First-principles data

Formula  Symmetry  Case  Functional  Remark  Result
Ti2GaC MAX phase  -  Pb at the Ti position, sublattice concentration 1/16  SOGGA  -  D(E) averaged from about 0.4 eV below to about 0.4 eV above E_F 0.364 states/eV per atom
NbVNi  Amm2, no. 38  -  DFT (PBEsol)  -  D(E) averaged from about 0.4 eV below to about 0.4 eV above E_F 1.129 states/eV per atom
Au5Ag5Sn2  C2/m  In substituting for Sn, 1 in 6  r2SCAN meta-GGA  -  D(E) averaged from about 0.4 eV below to about 0.4 eV above E_F 0.277 states/eV per atom
La3Cu2BiO8  P4mm, no. 99  Fe at the Cu position (site 1 of 2), sublattice concentration 1/4  r²SCAN+rVV10  -  D(E) averaged from about 0.4 eV below to about 0.4 eV above E_F 0.104 states/eV per atom; maximum atom-resolved spin moment 2.729 μ_B
TiNbNi2Si4  P4mm  neutral Si vacancy (site 2 of 3), 32-atom cell  DFT (PBEsol)  -  D(E) averaged from about 0.4 eV below to about 0.4 eV above E_F 0.623 states/eV per atom
NiB  Cmcm  -  MS-B86bl  -  D(E) averaged from about 0.4 eV below to about 0.4 eV above E_F 0.294 states/eV per atom
YAu8Al4  P-1, no. 2  neutral Au-on-Al antisite, supercell size: 26 atoms  HSE06 hybrid DFT  -  D(E) averaged from about 0.4 eV below to about 0.4 eV above E_F 0.294 states/eV per atom
Ti15RhAl8C8  P3m1, no. 156  -  DFT (PBEsol)  -  D(E) averaged from about 0.4 eV below to about 0.4 eV above E_F 0.468 states/eV per atom
Sc4SbTe3S  Cm, no. 8  -  HSE06 hybrid DFT  -  D(E) averaged from about 0.4 eV below to about 0.4 eV above E_F 0.253 states/eV per atom; mixing energy relative to Sc4SbTe4 and Sc4SbS4 in the C2/m structure 20.72 meV/atom
SnSeTe  Pnma  -  BEEF-vdW  -  D(E) averaged from about 0.4 eV below to about 0.4 eV above E_F 0.233 states/eV per atom
HfV3In2C2  P3m1, no. 156  Ti at the vanadium position (site 3 of 3), sublattice concentration 1/12  r²SCAN+SOC  -  D(E) averaged from about 0.4 eV below to about 0.4 eV above E_F 0.584 states/eV per atom
ScNi2In  Fm-3m  Nb substituting for Sc, 12.5% Nb  TM  -  D(E) averaged from about 0.4 eV below to about 0.4 eV above E_F 0.691 states/eV per atom
ZnO2  Fm-3m  -  r2SCAN meta-GGA  -  D(E) averaged from about 0.4 eV below to about 0.4 eV above E_F 1.120 states/eV per atom
La3Rh9B2Sb  P-3m1, no. 164  -  AM05  -  D(E) averaged from about 0.4 eV below to about 0.4 eV above E_F 0.710 states/eV per atom
Cr2GaC MAX phase  -  O at the C position, sublattice concentration 1/8  r2SCAN meta-GGA  -  D(E) averaged from about 0.4 eV below to about 0.4 eV above E_F 0.589 states/eV per atom; near-E_F spin polarization 28.86 %; net spin magnetisation per cell 28.07 μ_B; maximum atom-resolved spin moment 2.274 μ_B
CaSc2In9  P4/mmm  neutral Ca interstitial, 24-atom cell  MGGAC  -  D(E) averaged from about 0.4 eV below to about 0.4 eV above E_F 0.423 states/eV per atom
CaMgAu2  P4/mmm, no. 123  neutral Mg-on-Ca antisite, supercell size: 32 atoms  HSEsol  -  D(E) averaged from about 0.4 eV below to about 0.4 eV above E_F 0.330 states/eV per atom
Ba2CuZn  P63/mmc  -  HSE06 hybrid DFT  -  D(E) averaged from about 0.4 eV below to about 0.4 eV above E_F 0.709 states/eV per atom
Sr2CuSi  R3m, no. 160  Na at the Sr position (site 2 of 2), sublattice concentration 1/26  HISS  doubtful: the cell isn't fully relaxed  D(E) averaged from about 0.4 eV below to about 0.4 eV above E_F 0.498 states/eV per atom
TiMo6Al  C2/m, no. 12  neutral O at an interstitial site, supercell size: 24 atoms  r²SCAN+D3(BJ)-ATM  -  D(E) averaged from about 0.4 eV below to about 0.4 eV above E_F 0.608 states/eV per atom
V5GaGe2  C2/c  -  HSE06 hybrid DFT  -  D(E) averaged from about 0.4 eV below to about 0.4 eV above E_F 0.549 states/eV per atom
PtAu2  P-3m1, no. 164  neutral C at an interstitial site, supercell size: 27 atoms  rMS-RPBEl  -  D(E) averaged from about 0.4 eV below to about 0.4 eV above E_F 0.427 states/eV per atom
Sc4Sb3Se  Cmmm  -  r²SCAN+SOC  -  D(E) averaged from about 0.4 eV below to about 0.4 eV above E_F 0.344 states/eV per atom
MoSi2C3  P63mc, no. 186  neutral C-on-Si antisite (site 1 of 2), supercell size: 48 atoms  optB88-vdW  -  D(E) averaged from about 0.4 eV below to about 0.4 eV above E_F 0.315 states/eV per atom
η-Ti4Cu2O  -  In at the Cu position, sublattice concentration 1/8  r2SCAN meta-GGA  -  D(E) averaged from about 0.4 eV below to about 0.4 eV above E_F 0.687 states/eV per atom; near-E_F spin polarization -16.15 %; net spin magnetisation per cell 6.023 μ_B; maximum atom-resolved spin moment 0.490 μ_B
Sc4Ga3Ge  Pmm2, no. 25  Li at the Ga position (site 1 of 3), sublattice concentration 1/12  DFT (PBEsol)  -  D(E) averaged from about 0.4 eV below to about 0.4 eV above E_F 0.807 states/eV per atom
Ta2VFe  Pm-3m  -  DFT (PBEsol)  -  D(E) averaged from about 0.4 eV below to about 0.4 eV above E_F 0.803 states/eV per atom
CaNi4Sn2  I4/mcm  -  DFT-LDA  -  D(E) averaged from about 0.4 eV below to about 0.4 eV above E_F 0.722 states/eV per atom
Hf3Ti2N5  I4/mmm, no. 139  -  DFT (PBEsol)  -  D(E) averaged from about 0.4 eV below to about 0.4 eV above E_F 0.387 states/eV per atom
Ta2W2S3Se5  Pm, no. 6  neutral vacancy on the Ta sublattice (site 1 of 2), supercell size: 24 atoms  r²SCAN+D3(BJ)  -  D(E) averaged from about 0.4 eV below to about 0.4 eV above E_F 0.232 states/eV per atom
Ru6TaMo5Ni4  Fmm2, no. 42  -  r2SCAN meta-GGA  -  D(E) averaged from about 0.4 eV below to about 0.4 eV above E_F 0.807 states/eV per atom; mixing energy relative to Ru3Mo3Ni2 and Ru3Ta3Ni2 in the P4mm structure -6.187 meV/atom
Hf2NbMo3  R-3m, no. 166  neutral vacancy on the Nb sublattice, supercell size: 24 atoms  r2SCAN meta-GGA  -  D(E) averaged from about 0.4 eV below to about 0.4 eV above E_F 0.815 states/eV per atom